Simulation summary

At the DFT-PBEsol level, Mo3Al2Si4 in C2 shows a density of states within about 0.2 eV of the Fermi level of 0.503 states/eV per atom. At the DFT-HSE06 level, D03 triiron aluminide (+2% (001) biaxial strain, out-of-plane dimension fixed) shows a density of states within about 0.2 eV of the Fermi level of 0.403 states/eV per atom, a spin polarisation near the Fermi level of -42.03 %, a largest spin moment on one atom of 3.106 μB, an energy relative to the unstrained cell of 3.211 meV/atom and a mean in-plane stress, positive in tension of 4.430 GPa. When unstrained Fe3Al (Fm-3m) is measured, the ordered moment is 2.14 μB (for Fe, Fe I site). At the rSCAN level, In2AuPtTi2 in P-6m2 shows a density of states within about 0.2 eV of the Fermi level of 0.762 states/eV per atom. According to rev-vdW-DF2, WZn2CaAs4 in I-42m has a density of states within about 0.2 eV of the Fermi level of 0.107 states/eV per atom. At the HISS level, Al2NiSi in P63/mmc shows a density of states within about 0.2 eV of the Fermi level of 0.434 states/eV per atom. At the DFT-HSE06 level, AlPd2Ta in P4/mmm (+2% (001) biaxial strain, out-of-plane dimension fixed) shows a density of states within about 0.2 eV of the Fermi level of 0.511 states/eV per atom, a mean Fermi velocity of 6.243 10⁵ m/s, an energy relative to the unstrained cell of 15.10 meV/atom and a mean in-plane stress, positive in tension of 7.645 GPa. According to DFT-HSE06, MgPb2BaO in P4/mmm has a density of states within about 0.2 eV of the Fermi level of 0.356 states/eV per atom, a shear modulus (Hill average) of 23.46 GPa, a Young's modulus (Hill average) of 59.93 GPa, an elastic constant C11 of 82.47 GPa, an elastic constant C12 of 25.85 GPa and an elastic constant C13 of 16.43 GPa. According to DFT-HSE06, LuAgO in P4/nmm has a density of states within about 0.2 eV of the Fermi level of 0.143 states/eV per atom. At the DFT-PBEsol level, BaIn2 in P6/mmm shows a density of states within about 0.2 eV of the Fermi level of 0.848 states/eV per atom, a mean Fermi velocity of 3.271 10⁵ m/s, a shear modulus (Hill average) of 18.28 GPa, a Young's modulus (Hill average) of 45.81 GPa, an elastic constant C11 of 75.27 GPa and an elastic constant C12 of 23.11 GPa. At the MVS level, RhCuLaGe2 in I-4m2 shows a density of states within about 0.2 eV of the Fermi level of 0.650 states/eV per atom. According to OFR2, GaNbSc in P4/nmm has a density of states within about 0.2 eV of the Fermi level of 0.498 states/eV per atom. According to r2SCAN+D3(BJ), In2Y2S in R-3m (+2% (0001) biaxial strain, out-of-plane dimension fixed) has a density of states within about 0.2 eV of the Fermi level of 0.592 states/eV per atom, an energy relative to the unstrained cell of 7.571 meV/atom and a mean in-plane stress, positive in tension of 2.216 GPa. According to DFT-PBEsol, WNbTa2Se6 in R3 has a density of states within about 0.2 eV of the Fermi level of 0.646 states/eV per atom. According to DFT (LDA), Zn4Ag2Rh in I4/mmm has a density of states within about 0.2 eV of the Fermi level of 0.327 states/eV per atom. At the DFT (LDA) level, RuTi2Si2 in Immm ((001) in-plane biaxial strain of +1.6%) shows a density of states within about 0.2 eV of the Fermi level of 0.720 states/eV per atom, an energy relative to the unstrained cell of 9.720 meV/atom and a mean in-plane stress, positive in tension of 6.919 GPa. At the BLYP level, VHf3N4 in Pmmm (lattice parameters set to Hf3TiN4 values) shows a density of states within about 0.2 eV of the Fermi level of 0.530 states/eV per atom and a largest spin moment on one atom of 0.000 μB. At the r2SCAN+SOC level, AgZr2Sc2 in I4/mmm shows a density of states within about 0.2 eV of the Fermi level of 1.314 states/eV per atom. According to DFT-r2SCAN, AlSrSi2 in P-3m1 (lattice parameters set to LaAlSi2 values) (remark: doubtful) has a density of states within about 0.2 eV of the Fermi level of 0.213 states/eV per atom. At the DFT-HSE06 level, Bi2SnZn in I-42d (uniaxial [001] strain of +0.75%) shows a density of states within about 0.2 eV of the Fermi level of 0.024 states/eV per atom, an energy relative to the unstrained cell of 0.235 meV/atom and a uniaxial stress, positive in tension of 0.286 GPa. At the TM level, copper indium selenide in R3m shows a density of states within about 0.2 eV of the Fermi level of 0.105 states/eV per atom. According to vdW-DF3-opt1, SnNiSc in F-43m has a density of states within about 0.2 eV of the Fermi level of 1.059 states/eV per atom and a mean Fermi velocity of 2.842 10⁵ m/s. According to DFT-HSE06, YTiAl4 in F-43m (on the lattice of YScAl4) has a density of states within about 0.2 eV of the Fermi level of 0.368 states/eV per atom. According to DFT-HSE06, AlCuRh2 in I4/mmm (lattice parameters set to Pt2CuAl values) has a density of states within about 0.2 eV of the Fermi level of 0.504 states/eV per atom and a mean Fermi velocity of 6.270 10⁵ m/s. According to DFT (LDA), InMn2B2 in Cmmm has a density of states within about 0.2 eV of the Fermi level of 0.717 states/eV per atom. According to MS0, TaNbV3 in Cm (at 12 GPa) has a density of states within about 0.2 eV of the Fermi level of 1.369 states/eV per atom. According to DFT-PBEsol, GaZn2Ag4 in Cmmm has a density of states within about 0.2 eV of the Fermi level of 0.317 states/eV per atom. According to SCAN, RhVSb in F-43m (under 2.5 GPa) has a density of states within about 0.2 eV of the Fermi level of 0.633 states/eV per atom, a mean Fermi velocity of 2.192 10⁵ m/s, a spin polarisation near the Fermi level of 99.98 % and a largest spin moment on one atom of 1.163 μB. According to optB86b-vdW, CdSb2 in I4122 ((110) in-plane biaxial strain of +0.75%) has a density of states within about 0.2 eV of the Fermi level of 0.154 states/eV per atom. At the DFT-PBEsol level, SrAuIn2Ge in I4mm (+0.5% uniaxial strain along [110]) shows a density of states within about 0.2 eV of the Fermi level of 0.264 states/eV per atom, an energy relative to the unstrained cell of 0.148 meV/atom and a uniaxial stress, positive in tension of 0.372 GPa. At the DFT-PBEsol level, AlB2-type zirconium boride shows a density of states within about 0.2 eV of the Fermi level of 0.109 states/eV per atom, a Drude plasma energy (mean over directions) of 4.461 eV, a Drude plasma energy (in the basal plane) of 4.523 eV, a Drude plasma energy (along c) of 4.334 eV, a resistivity times mean free path, ρλ (mean over directions) of 22.66 10⁻¹⁶ Ω m² and a resistivity times mean free path, ρλ (in the basal plane) of 21.99 10⁻¹⁶ Ω m². According to DFT-PBEsol, Ta4Zr2C3 in P31m has a density of states within about 0.2 eV of the Fermi level of 0.761 states/eV per atom. At the DFT-HSE06 level, BaPdSnSi2 in I4mm (+3% shear strain between [001] and [110]) shows a density of states within about 0.2 eV of the Fermi level of 0.306 states/eV per atom, an energy relative to the unstrained cell of 3.017 meV/atom and a shear stress of 1.418 GPa.